Simulation summary

With scalar-relativistic ωB97M-V, we obtain for an isolated pair of neutral He and Ag atoms (lowest electronic state found, relative to the separate atoms) (remark: not checked against measurements) an interatomic potential at 0.3 Å of 829.4 eV, an interatomic potential at 0.35 Å of 573.1 eV, an interatomic potential at 0.4 Å of 402.7 eV, an interatomic potential at 0.45 Å of 288.2 eV, an interatomic potential at 0.5 Å of 210.4 eV and an interatomic potential at 0.6 Å of 118.6 eV. With DD-RSH-CAM, we obtain for Pt at an interstitial site in 2H-AlN a minimum Pt–N interatomic distance in charge state +4 of 2.06 Å, a minimum Pt–N interatomic distance in charge state +3 of 2.09 Å, a minimum Pt–N interatomic distance in charge state +1 of 1.94 Å, a minimum Pt–N interatomic distance in charge state 0 of 1.98 Å and a minimum Pt–N interatomic distance in charge state -2 of 2.23 Å. With r2SCAN, we obtain for Al on Hf's site next to F on O's site in HfZrO4 (space group Pc) (an ordered alloy, in its lowest form at each charge) (remark: not checked against measurements) a P_min (q = -2, E_F at VBM), lowest principal value of the elastic dipole tensor P_ij (P > 0 for expansion) of 0.6 eV, an intermediate principal double-force moment of the defect (elastic dipole, positive = expansive), charge -2, Fermi level at the top of the valence band of 4.8 eV and a largest elastic dipole eigenvalue at charge -2, Fermi energy at the valence-band maximum (positive if the lattice expands) of 9.5 eV. With rev-vdW-DF2, we obtain for CH3C* → CH2C* + H* on Al/Ni-terminated NiAl(110) a transition-state C–H bond length for the bond being broken of 1.64 Å, a magnitude of the imaginary frequency at the transition state in the rigid-slab approximation of 919 cm⁻¹, a net charge on the adsorbate at the saddle point (Bader partitioning) of -1.37 e and an E_ZPE(TS) − E_ZPE(IS) of -0.14 eV. Calculations on the gas-phase reaction PH2(OtBu) → PH2(OH) + Me2C=CH2 with CCSD(T)//PBE0-D3(BJ) (remark: not checked against measurements) yield a reaction enthalpy at 298 K of 66.1 kJ/mol. Calculations on a stack of two identically oriented WS2 monolayers gliding from the AbA BcB to the AbA CaC arrangement (at +1% biaxial strain, sites lettered from the bottom, anions in capitals) with LDA (remark: not checked against measurements) yield a C11 component of the monolayer's 2D stiffness tensor of 147.0 N/m and a C12 component of the monolayer's 2D stiffness tensor of 30.3 N/m. With HSE06, we obtain for an O vacancy in amorphous In-Ga-Zn oxide (In:Ga:Zn = 1:1:2) (mean over 5 sites with 2 In + 2 Zn around the O site) (remark: a learned potential made the glass; not checked against measurements; the RPA puts such levels lower in energy; some of its traps are shallow in r2SCAN, and may ionise in a larger cell) an energy of the conduction band minimum relative to the (+2/0) transition level, after any downhill hop at each charge of 0.33 eV. With HISS, we obtain for P substituting for Si in zircon-type HfSiO4 (net spin 1 μB at charge -2 and 0 μB at charge -3) (remark: one charge is never the lowest (negative U); it has rearranged away from the named sites; one vibration describes it poorly; such values missed their lab check) a Huang–Rhys factor in charge state -2, starting from the geometry of charge state -3 of 47, an effective mode energy in charge state -2, one-dimensional -2/-3 configuration coordinate of 47 meV, a Huang–Rhys factor in charge state -3, starting from the geometry of charge state -2 of 59, an effective mode energy in charge state -3, one-dimensional -2/-3 configuration coordinate of 35 meV and an emission FWHM at 0 K for hole capture in charge state -3 of 0.47 eV. With PBEsol ΔSCF on HSE06 geometries, we obtain for a C atom (bonded to 3 Si at 1.79 to 1.80 Å; 2.0 Å from the defect's centre; 5.9 Å into the 4H-SiC from the interface at the C face (000-1) of 4H-SiC) at a Si vacancy (charge -2; spin moment 2 μB; 3.9 Å into the 4H-SiC from the interface at the C face (000-1) of 4H-SiC) in a stack of SiO2/4H-SiC stack with (0001) and (000-1) interfaces (model 4) (remark: atoms' shifts narrowly missed their lab check; one small model of the interface) an initial-state contribution to the C 1s core-level shift relative to the mean line position inside defect-free 4H-SiC of -1.78 eV and a C 1s binding energy shift due to final-state effects, relative to the average inside the 4H-SiC with the defect absent of -0.53 eV. Calculations on an isolated slab with 5 metal-atom layers built from bulk ferroelectric Pca21 ZrO2 in the (111) orientation (polar axis c, with 3 HCl taken up on each face per 46 Å² cell) with r2SCAN on r2SCAN+rVV10 geometries (remark: not checked against measurements; it may have no barrier to the lower form; sensitive to the arrangement of H; only metastable) yield an E_vac(P+ face) − E_vac(P− face) of -2.01 eV. With DD-PBE0 on HSE06 geometries, we obtain for N at an interstitial site in bixbyite In2O3 (charge 0, spin 1/2, about C1 symmetry, nucleus: In with 5 O at 2.12 to 2.24 Å and 1 N at 2.16 Å, 2.16 Å from the atom with the most spin) (remark: the isotropic part lacks core polarization) an isotropic part of the ¹¹⁵In hyperfine interaction of -48.2 MHz and a b(¹¹⁵In) (A∥ = a + 2b) of 6.53 MHz. Calculations on the gas-phase insertion pathway from WOCl4 + SiCl2 to WO(SiCl3)Cl3 with ωB97X-D3(BJ) yield a d(W-Cl) for the reacting bond of reactant 1 of 2.28 Å, a Mayer bond order of the reacting W-Cl bond in the first reactant of 1.10 and a W partial charge in the first reactant (Hirshfeld scheme) of 0.69 e.